1. cubic Al4 N3 P1 (space group P-43m, no. 215): N12-SX theoretical band-gap energy 0.57 eV
2. tetragonal Ca1 Ru1 Si2 Zn1 (space group I-4m2, no. 119): MACE-MPA-0 (machine-learned potential) minimum optical phonon frequency ω_min at the Γ point (imaginary modes negative) 123.9 cm^-1
3. tetragonal Mg1 Mo1 Ti2 (space group P4/mmm, no. 123): HSE06 electronic DOS in a window of about ±0.2 eV centered on the Fermi energy 0.616 states/eV per atom, mean Fermi speed 3.090 10⁵ m/s
4. rhombohedral N1 Sn1 Ti2 (space group R3m, no. 160): PBEsol+DMFT max. long-lived d moment (PM state) 0.132 μB, max. instantaneous d moment 1.575 μB, quasiparticle mass renormalization 1.193
5. orthorhombic ordered Ba0.5Sr0.5Mg2InGa (space group Amm2, no. 38): MS0 atomic volume 26.8 A^3/atom
6. tetragonal Ge1 P1 W2 (space group P4mm, no. 99): PET-OMAD-S (machine-learned potential) minimum optical phonon frequency ω_min at the Γ point (imaginary modes negative) 134.1 cm^-1
7. trigonal Mo3 Nb2 W4 (space group P-3m1, no. 164): r2SCAN atomic volume 16.2 A^3/atom
8. RbZnSbCl6 (space group P312): PBEsol (remark: without LO-TO splitting) highest Γ-point phonon frequency 254 cm^-1
9. cubic C1 Sc6 Sn2 (space group Fm-3m, no. 225): HSE12 minimum optical phonon frequency ω_min at the Γ point (imaginary modes negative) 109.4 cm^-1
10. rhombohedral Al2 In1 N7 Sc4 (space group R3m, no. 160): PBEsol (remark: without LO-TO splitting) highest Γ-point phonon frequency 709 cm^-1
11. L12-ordered Au3Cu, +3.6% [110]/[001] shear strain: MS2 (remark: doubtful: the k-mesh, or the interpolation on it, may be too coarse) electronic DOS in a window of about ±0.2 eV centered on the Fermi energy 0.296 states/eV per atom, mean Fermi speed 8.659 10⁵ m/s
12. rhombohedral ordered RbIBr1.5Cl0.5 (space group R3m, no. 160): HSE06 (remark: doubtful: it includes the strain energy of another functional's geometry) mixing energy relative to RbIBr2 and RbICl2 in the R-3m structure 2.363 meV/atom